DFT results

optB88-vdW//rev-vdW-DF2 run on the reaction Ni(CH3CH(CH3)NC(CH3)NC(CH3)CH3)(iPr-amd)* → Ni(iPr-amd)* + CH3CH(CH3)NC(CH3)NC(CH3)CH3* on Al/Ni-terminated NiAl(110), iPr-amd: N,N'-diisopropylacetamidinate (remark: the same calculation in rev-vdW-DF2 missed its lab check) finished: activation barrier from the adsorbed reactant = 0.88 eV
RPBE//rev-vdW-DF2 run on CH3NH2_ads → CH3_ads + NH2_ads step on the Ru/Si-terminated surface of CsCl-type RuSi(110) finished: activation barrier from the adsorbed reactant = 2.50 eV, energy of the transition state relative to the gas-phase reactant = 2.00 eV
RPBE//rev-vdW-DF2 run on the reaction CH2NH2* → CH2NH* + H* on Si-terminated NiSi2(111) finished: activation barrier from the adsorbed reactant = 1.20 eV
r²SCAN+rVV10//rev-vdW-DF2 run on reaction acac* → CH3C(CH)O* + CH3CO* on Mo(110), acac: acetylacetonate (remark: the same calculation in rev-vdW-DF2 missed its lab check) finished: activation barrier from the adsorbed reactant = 0.45 eV
r²SCAN+rVV10//rev-vdW-DF2 run on *CH3CCH2 → *CH2CCH2 + *H on t-WSi2(112) (tetragonal phase, Si-terminated) (remark: the same calculation in rev-vdW-DF2 missed its lab check) finished: activation barrier from the adsorbed reactant = 1.19 eV
optB88-vdW//rev-vdW-DF2 run on splitting of adsorbed N2 into 2 adsorbed nitrogen atoms on the ruthenium (0001) surface carrying 5.9 NH species per square nanometer, 1.02 nm² cell (remark: the same calculation in rev-vdW-DF2 missed its lab check on clean surfaces' barriers; the barrier may be too high, as the path starts above the reactants' lowest state) finished: activation barrier from the adsorbed reactant = 2.06 eV, reverse activation barrier from the separately adsorbed products = 2.62 eV, energy of the transition state relative to the gas-phase reactant = 1.23 eV, energy of the transition state less that on the clean surface, both relative to the gas = 0.41 eV
rev-vdW-DF2 run on breakdown of CH3CC already adsorbed on Si-terminated Mo3Si(110) into CH3C* and adsorbed C (remark: this method missed its lab check) finished: activation barrier from the adsorbed reactant = 1.57 eV
r²SCAN+rVV10//rev-vdW-DF2 run on reaction Mo((CH3)3CN)(N(CH3)2)* → Mo(N(CH3)2)* + (CH3)3CN* on Si-terminated tetragonal MoSi2(112) (remark: the same calculation in rev-vdW-DF2 missed its lab check; an earlier saddle may be higher; the saddle is mainly another motion than the bond's breaking) finished: activation barrier from the adsorbed reactant = 1.47 eV
optB88-vdW//rev-vdW-DF2 run on splitting of chemisorbed Si2H6 into adsorbed SiH3SiH2 and a hydrogen adatom on Si-terminated NbSi2(10-12) (remark: the same calculation in rev-vdW-DF2 missed its lab check; it probably has a faster way to split) finished: activation barrier from the adsorbed reactant = 0.01 eV, energy of the transition state relative to the gas-phase reactant = -0.81 eV
optB88-vdW//rev-vdW-DF2 run on H loss from C2H4* to give CH2CH* and H* on Si-terminated C49-TiSi2(021) (a axis shortest, b axis longest) (remark: the same calculation in rev-vdW-DF2 missed its lab check) finished: activation barrier from the adsorbed reactant = 0.91 eV, energy of the transition state relative to the gas-phase reactant = -0.22 eV
optB88-vdW//rev-vdW-DF2 run on reaction Ti(CH3CH(CH3)O)4(NH3)* → Ti(CH3CH(CH3)OH)(CH3CH(CH3)O)3(NH2)* on N/Ti-terminated TiN(100) (remark: the same calculation in rev-vdW-DF2 missed its lab check; only an estimate, as no saddle converged) finished: activation barrier from the adsorbed reactant = 1.37 eV
rev-vdW-DF2 run on the reaction CH2CHCHCH2* → CH2CHCCH2* + H* on Rh(211) (remark: this method missed its lab check) finished: activation barrier from the adsorbed reactant = 0.96 eV, energy of the transition state relative to the gas-phase reactant = -1.93 eV
RPBE//rev-vdW-DF2 run on CHCCHCHCHC* → CHCCH* + CHCHC* on Si-terminated IrSi(011) (lattice parameters b < a < c) finished: activation barrier from the adsorbed reactant = 1.55 eV
optB88-vdW//rev-vdW-DF2 run on dissociation of adsorbed SiI2 into adsorbed SiI and an adsorbed I atom on Ni-terminated δ-Ni2Si(100) (axes b < a < c) (remark: the same calculation in rev-vdW-DF2 missed its lab check; a bond is so stretched that an adsorbate may be little more than its pieces; the saddle has no imaginary mode on a rigid slab) finished: activation barrier from the adsorbed reactant = 0.04 eV
optB88-vdW//rev-vdW-DF2 run on dissociation of adsorbed AlHI into adsorbed AlH and I on the Al/Sc-terminated Al3Sc(111) surface (remark: the same calculation in rev-vdW-DF2 missed its lab check) finished: activation barrier from the adsorbed reactant = 0.11 eV
optB88-vdW//rev-vdW-DF2 run on ring-opening reaction of cyclo[CCHCH(O)CHCHCH]* to adsorbed CHCHCHCCHCHO over Ir(111) (remark: the same calculation in rev-vdW-DF2 missed its lab check) finished: activation barrier from the adsorbed reactant = 0.99 eV